Relaxed structures from a DFT study of CH2CH2OH adsorbed on Ru(0001) precovered with 5.9 Cl per nm²

They can include metastable forms and reference structures, such as a clean host or a free molecule. Learned potentials proposed many of the starting structures, and made any amorphous part.

A slab (C2Cl6H5ORu64), relaxed in rev-vdW-DF2 with the first 32 atoms held:
78
Lattice="10.8425 0 0 -5.4212 9.3898 0 0 0 22.5" pbc="T T F"
Ru 0 1.565 6
Ru 2.711 1.565 6
Ru 5.421 1.565 6
Ru 8.132 1.565 6
Ru -1.355 3.912 6
Ru 1.355 3.912 6
Ru 4.066 3.912 6
Ru 6.777 3.912 6
Ru -2.711 6.26 6
Ru 0 6.26 6
Ru 2.711 6.26 6
Ru 5.421 6.26 6
Ru -4.066 8.607 6
Ru -1.355 8.607 6
Ru 1.355 8.607 6
Ru 4.066 8.607 6
Ru 1.355 0.783 8.138
Ru 4.066 0.783 8.138
Ru 6.777 0.783 8.138
Ru 9.487 0.783 8.138
Ru 0 3.13 8.138
Ru 2.711 3.13 8.138
Ru 5.421 3.13 8.138
Ru 8.132 3.13 8.138
Ru -1.355 5.477 8.138
Ru 1.355 5.477 8.138
Ru 4.066 5.477 8.138
Ru 6.777 5.477 8.138
Ru -2.711 7.825 8.138
Ru 0 7.825 8.138
Ru 2.711 7.825 8.138
Ru 5.421 7.825 8.138
Ru -0.002 1.552 10.273
Ru 2.713 1.561 10.264
Ru 5.422 1.573 10.273
Ru 8.148 1.563 10.287
Ru -1.363 3.909 10.274
Ru 1.373 3.913 10.264
Ru 4.076 3.907 10.281
Ru 6.781 3.905 10.287
Ru 5.423 6.243 10.267
Ru -2.709 6.259 10.264
Ru 0 6.26 10.259
Ru 2.717 6.261 10.265
Ru -4.063 8.611 10.269
Ru -1.355 8.603 10.264
Ru 1.366 8.604 10.263
Ru 4.067 8.617 10.273
Ru 1.37 0.808 12.333
Ru 4.074 0.762 12.315
Ru 6.769 0.763 12.307
Ru -0.005 3.144 12.298
Ru 2.706 3.095 12.324
Ru -1.336 5.483 12.311
Ru 1.331 5.48 12.305
Ru 4.029 5.492 12.329
Ru 6.791 5.5 12.317
Ru -2.723 7.811 12.318
Ru 0.002 7.844 12.309
Ru 2.724 7.793 12.328
Ru 5.445 7.83 12.306
Ru 9.464 0.782 12.374
Ru 8.143 3.115 12.353
Ru 5.411 3.153 12.355
Cl -0.037 4.905 14.28
Cl -3.96 7.053 14.276
Cl -0.004 9.309 14.266
Cl 1.937 1.962 14.38
Cl 3.348 6.647 14.384
C 9.163 0.755 14.513
O 8.208 3.056 14.492
H 8.283 0.136 14.743
Cl 5.285 3.386 14.707
H 7.264 3.042 14.82
H 10.046 0.22 14.905
C 9.062 2.098 15.196
H -0.798 2.581 15.271
H 8.641 2.01 16.214

A slab (C2Cl6H5ORu64), relaxed in rev-vdW-DF2 with the first 32 atoms held:
78
Lattice="10.8425 0 0 -5.4212 9.3898 0 0 0 22.5" pbc="T T F"
Ru 0 1.565 6
Ru 2.711 1.565 6
Ru 5.421 1.565 6
Ru 8.132 1.565 6
Ru -1.355 3.912 6
Ru 1.355 3.912 6
Ru 4.066 3.912 6
Ru 6.777 3.912 6
Ru -2.711 6.26 6
Ru 0 6.26 6
Ru 2.711 6.26 6
Ru 5.421 6.26 6
Ru -4.066 8.607 6
Ru -1.355 8.607 6
Ru 1.355 8.607 6
Ru 4.066 8.607 6
Ru 1.355 0.783 8.138
Ru 4.066 0.783 8.138
Ru 6.777 0.783 8.138
Ru 9.487 0.783 8.138
Ru 0 3.13 8.138
Ru 2.711 3.13 8.138
Ru 5.421 3.13 8.138
Ru 8.132 3.13 8.138
Ru -1.355 5.477 8.138
Ru 1.355 5.477 8.138
Ru 4.066 5.477 8.138
Ru 6.777 5.477 8.138
Ru -2.711 7.825 8.138
Ru 0 7.825 8.138
Ru 2.711 7.825 8.138
Ru 5.421 7.825 8.138
Ru -0.004 1.558 10.264
Ru 2.718 1.564 10.262
Ru 5.419 1.563 10.265
Ru 8.147 1.56 10.282
Ru -1.359 3.913 10.289
Ru 1.358 3.921 10.266
Ru 4.071 3.908 10.262
Ru 6.79 3.903 10.268
Ru -0.003 6.245 10.283
Ru -2.695 6.257 10.282
Ru 2.708 6.255 10.264
Ru 5.419 6.262 10.266
Ru -4.061 8.603 10.268
Ru -1.361 8.602 10.27
Ru 1.368 8.608 10.265
Ru 4.07 8.613 10.272
Ru 1.358 0.798 12.315
Ru 4.082 0.778 12.319
Ru 6.754 0.778 12.31
Ru 0.024 3.125 12.318
Ru 2.701 3.119 12.306
Ru 5.418 3.146 12.308
Ru 8.138 3.096 12.348
Ru 1.384 5.505 12.335
Ru 4.074 5.46 12.315
Ru 6.766 5.457 12.298
Ru -2.753 7.834 12.335
Ru -0.007 7.844 12.3
Ru 2.717 7.793 12.318
Ru 5.447 7.846 12.322
Ru 9.454 0.777 12.369
Ru -1.352 5.484 12.364
Cl 5.36 0.072 14.276
Cl 1.456 2.436 14.271
Cl 5.411 4.619 14.269
Cl 2.178 6.597 14.378
Cl -4.096 7.984 14.38
C 9.127 0.759 14.507
O 8.079 2.988 14.5
H 8.262 0.12 14.738
Cl -1.343 5.602 14.72
H 8.321 3.916 14.784
H 10.019 0.242 14.899
C 8.998 2.087 15.206
H -0.879 2.604 15.29
H 8.573 1.965 16.219

A slab (C2Cl6H5ORu64), relaxed in rev-vdW-DF2 with the first 32 atoms held:
78
Lattice="10.8425 0 0 -5.4212 9.3898 0 0 0 22.5" pbc="T T F"
Ru 0 1.565 6
Ru 2.711 1.565 6
Ru 5.421 1.565 6
Ru 8.132 1.565 6
Ru -1.355 3.912 6
Ru 1.355 3.912 6
Ru 4.066 3.912 6
Ru 6.777 3.912 6
Ru -2.711 6.26 6
Ru 0 6.26 6
Ru 2.711 6.26 6
Ru 5.421 6.26 6
Ru -4.066 8.607 6
Ru -1.355 8.607 6
Ru 1.355 8.607 6
Ru 4.066 8.607 6
Ru 1.355 0.783 8.138
Ru 4.066 0.783 8.138
Ru 6.777 0.783 8.138
Ru 9.487 0.783 8.138
Ru 0 3.13 8.138
Ru 2.711 3.13 8.138
Ru 5.421 3.13 8.138
Ru 8.132 3.13 8.138
Ru -1.355 5.477 8.138
Ru 1.355 5.477 8.138
Ru 4.066 5.477 8.138
Ru 6.777 5.477 8.138
Ru -2.711 7.825 8.138
Ru 0 7.825 8.138
Ru 2.711 7.825 8.138
Ru 5.421 7.825 8.138
Ru -0.004 1.558 10.264
Ru 2.718 1.564 10.262
Ru 5.419 1.563 10.265
Ru 8.147 1.56 10.282
Ru -1.359 3.913 10.29
Ru 1.358 3.921 10.267
Ru 4.071 3.908 10.262
Ru 6.789 3.903 10.268
Ru -0.003 6.246 10.282
Ru -2.695 6.257 10.282
Ru 2.708 6.255 10.264
Ru 5.419 6.262 10.266
Ru -4.061 8.603 10.268
Ru -1.361 8.602 10.27
Ru 1.368 8.608 10.265
Ru 4.07 8.613 10.272
Ru 1.358 0.799 12.315
Ru 4.082 0.778 12.319
Ru 6.754 0.778 12.31
Ru 0.024 3.125 12.318
Ru 2.702 3.119 12.306
Ru 5.418 3.146 12.308
Ru 8.138 3.097 12.349
Ru 1.384 5.505 12.336
Ru 4.074 5.461 12.314
Ru 6.766 5.457 12.298
Ru -2.753 7.833 12.336
Ru -0.007 7.844 12.3
Ru 2.717 7.793 12.319
Ru 5.447 7.845 12.322
Ru 9.454 0.778 12.369
Ru -1.352 5.484 12.364
Cl 5.36 0.071 14.276
Cl 1.46 2.435 14.272
Cl 5.41 4.619 14.269
Cl 2.177 6.598 14.379
Cl -4.098 7.981 14.381
C 9.13 0.761 14.508
O 8.078 2.988 14.501
H 8.265 0.122 14.739
Cl -1.344 5.604 14.719
H 8.318 3.916 14.786
H 10.023 0.246 14.9
C 9.003 2.09 15.204
H -0.875 2.609 15.283
H 8.583 1.97 16.22

A slab (C2Cl6H5ORu64), relaxed in rev-vdW-DF2 with the first 32 atoms held:
78
Lattice="10.8425 0 0 -5.4212 9.3898 0 0 0 22.5" pbc="T T F"
Ru 0 1.565 6
Ru 2.711 1.565 6
Ru 5.421 1.565 6
Ru 8.132 1.565 6
Ru -1.355 3.912 6
Ru 1.355 3.912 6
Ru 4.066 3.912 6
Ru 6.777 3.912 6
Ru -2.711 6.26 6
Ru 0 6.26 6
Ru 2.711 6.26 6
Ru 5.421 6.26 6
Ru -4.066 8.607 6
Ru -1.355 8.607 6
Ru 1.355 8.607 6
Ru 4.066 8.607 6
Ru 1.355 0.783 8.138
Ru 4.066 0.783 8.138
Ru 6.777 0.783 8.138
Ru 9.487 0.783 8.138
Ru 0 3.13 8.138
Ru 2.711 3.13 8.138
Ru 5.421 3.13 8.138
Ru 8.132 3.13 8.138
Ru -1.355 5.477 8.138
Ru 1.355 5.477 8.138
Ru 4.066 5.477 8.138
Ru 6.777 5.477 8.138
Ru -2.711 7.825 8.138
Ru 0 7.825 8.138
Ru 2.711 7.825 8.138
Ru 5.421 7.825 8.138
Ru -0.003 1.569 10.265
Ru 2.727 1.56 10.28
Ru 5.419 1.551 10.276
Ru 8.133 1.559 10.261
Ru -1.346 3.915 10.271
Ru 1.362 3.909 10.269
Ru 4.063 3.907 10.28
Ru 6.787 3.92 10.264
Ru -2.696 6.251 10.282
Ru -0.002 6.256 10.268
Ru 2.715 6.258 10.271
Ru 5.417 6.255 10.264
Ru -4.054 8.601 10.263
Ru -1.356 8.605 10.287
Ru 1.36 8.611 10.264
Ru 4.066 8.605 10.259
Ru 1.336 0.773 12.298
Ru 6.793 0.802 12.318
Ru 9.503 0.771 12.312
Ru 0.015 3.147 12.325
Ru 2.684 3.131 12.33
Ru 5.443 3.113 12.304
Ru 8.13 3.111 12.306
Ru 1.354 5.47 12.332
Ru 4.094 5.483 12.328
Ru 6.739 5.493 12.322
Ru -2.706 7.793 12.34
Ru 0.028 7.824 12.323
Ru 2.693 7.826 12.313
Ru 5.41 7.844 12.299
Ru 4.054 0.785 12.361
Ru -1.393 5.476 12.37
Cl 10.786 0.038 14.264
Cl 6.933 2.275 14.272
Cl 1.35 3.629 14.325
Cl 1.433 7.324 14.309
Cl 5.364 5.463 14.388
C -1.73 5.478 14.509
O -2.808 7.69 14.482
Cl 3.86 0.966 14.714
H -2.586 4.825 14.737
H -2.592 8.624 14.773
H -0.831 4.982 14.912
C -1.886 6.806 15.202
H -0.928 7.335 15.294
H -2.322 6.682 16.21

A slab (C2Cl6H5ORu64), relaxed in rev-vdW-DF2 with the first 32 atoms held:
78
Lattice="10.8425 0 0 -5.4212 9.3898 0 0 0 22.5" pbc="T T F"
Ru 0 1.565 6
Ru 2.711 1.565 6
Ru 5.421 1.565 6
Ru 8.132 1.565 6
Ru -1.355 3.912 6
Ru 1.355 3.912 6
Ru 4.066 3.912 6
Ru 6.777 3.912 6
Ru -2.711 6.26 6
Ru 0 6.26 6
Ru 2.711 6.26 6
Ru 5.421 6.26 6
Ru -4.066 8.607 6
Ru -1.355 8.607 6
Ru 1.355 8.607 6
Ru 4.066 8.607 6
Ru 1.355 0.783 8.138
Ru 4.066 0.783 8.138
Ru 6.777 0.783 8.138
Ru 9.487 0.783 8.138
Ru 0 3.13 8.138
Ru 2.711 3.13 8.138
Ru 5.421 3.13 8.138
Ru 8.132 3.13 8.138
Ru -1.355 5.477 8.138
Ru 1.355 5.477 8.138
Ru 4.066 5.477 8.138
Ru 6.777 5.477 8.138
Ru -2.711 7.825 8.138
Ru 0 7.825 8.138
Ru 2.711 7.825 8.138
Ru 5.421 7.825 8.138
Ru -0.002 1.552 10.276
Ru 2.71 1.561 10.266
Ru 5.423 1.573 10.274
Ru 8.147 1.563 10.286
Ru -1.36 3.911 10.273
Ru 1.376 3.913 10.265
Ru 4.07 3.903 10.279
Ru 6.776 3.906 10.285
Ru 5.427 6.243 10.265
Ru -2.711 6.263 10.263
Ru 0.005 6.261 10.258
Ru 2.715 6.257 10.264
Ru -4.063 8.609 10.281
Ru -1.358 8.604 10.266
Ru 1.363 8.605 10.261
Ru 4.069 8.618 10.268
Ru 1.364 0.8 12.339
Ru 4.074 0.762 12.317
Ru 6.768 0.764 12.309
Ru 0.003 3.145 12.297
Ru 2.703 3.096 12.33
Ru 8.141 3.122 12.344
Ru -1.33 5.491 12.305
Ru 1.335 5.476 12.308
Ru 4.047 5.488 12.313
Ru 6.81 5.503 12.325
Ru -2.72 7.796 12.333
Ru 0.009 7.845 12.309
Ru 2.724 7.807 12.315
Ru 5.397 7.825 12.312
Ru 9.461 0.799 12.378
Ru 5.407 3.153 12.355
Cl 0.04 4.919 14.28
Cl 3.909 6.952 14.277
Cl 0.012 9.307 14.266
Cl 1.962 1.937 14.383
Cl -3.432 6.726 14.382
C 9.183 0.834 14.519
O 8.206 3.121 14.482
Cl 5.276 3.384 14.709
H 8.315 0.199 14.756
H 7.262 3.108 14.813
H 10.081 0.319 14.903
C 9.062 2.175 15.199
H -0.803 2.666 15.28
H 8.635 2.086 16.214
